We ran DFT-PBE on the (110) surface of CrS2 [I-42d] (5.4 Å film) and found that its average distance from each atom to its closest neighbor is 2.303 Å, its z_max − z_min of the slab's atomic positions is 2.928 Å and its closest atom–atom distance is 2.184 Å.

We ran SevenNet-l3i5 (machine-learned potential) on Be3MgO4 [Cm, No. 8] and found that its mean atomic volume is 8.2 Å³ per atom.

When the (10-10) surface of ZrTiN2 [R-3m] (5.3 Å film) is calculated with DFT (LDA), the γ_surf is 3.17 J/m².

We ran PET-OMat-S (machine-learned potential) on zinc-blende InAs [F-43m, No. 216] and found that its B_0 is 49 GPa. When it is measured, the bulk modulus is 57.9 GPa (zincblende).

When LaAsO3 (001) [P21/m, No. 11] (6.1 Å slab) is calculated with DFT-PBE, the electron affinity (EA) is 1.98 eV.

When the (11-20) surface of HgZnSSe [P3m1] (6.1 Å film) is calculated with DFT-PBEsol, the VBM depth below vacuum is 5.85 eV.

We ran vdW-DF-C09 on Mo2W5 (110) [C2/m, No. 12] (4.3 Å slab) and found that its workfunction is 4.22 eV.

When NbY3O7 [Cmcm, No. 63] is calculated with DFT-PBE (remark: doubtful: it includes the strain energy of another functional's geometry), the formation energy per atom is -3.34 eV/atom.

We ran MACE-MPA-0+D3(BJ) (machine-learned potential) on the Cl_Se defect in WSSe [P-3m1, No. 164] (on 1 of 8 sublattice sites) and found that its substitution energy E_sub is 0.12 eV.

We ran DFT-PBEsol on IrAgCo (100) [Imm2, No. 44] (5.4 Å slab) and found that its magnetization M is 1.05 μB per atom.

When Si substituting for Sb in rhombohedral Sb [R-3m] (under +1.5% of biaxial strain in the (0001) plane, 1 in 32) is calculated with DFT-PBEsol, the lattice parameter along the a axis is 4.389 Å, the cell length c is 10.81 Å, the average distance from the dopant site to its 6 nearest neighbors is 2.968 Å and the lattice volume change on a per-atom basis is -0.427 %.

When a (001) film of NaCl (thickness ≈ 14 Å) is calculated with HSE06@PBE, the VBM depth below vacuum is 7.71 eV.

When Al2CuAg (110) [P4mm, No. 99] (4.0 Å slab) is calculated with DFT-PBEsol (remark: doubtful: it includes the strain energy of another functional's geometry), the γ_surf is 1.20 J/m².

When the (110) surface of rock-salt TaC [Fm-3m] (11.0 Å film) is calculated with DFT-PBE, the electronic DOS in a window of about ±0.2 eV centered on the Fermi energy is 0.368 states/eV per atom.

When Zn substituting for Al in RuCuAl [F-43m] (1 in 8) is calculated with DFT-PBE, the substitution energy E_sub is 0.94 eV.

When PtRh (110) [P4/mmm, No. 123] (9.6 Å slab) is calculated with MACE-MPA-0 (machine-learned potential), the γ_surf is 2.12 J/m².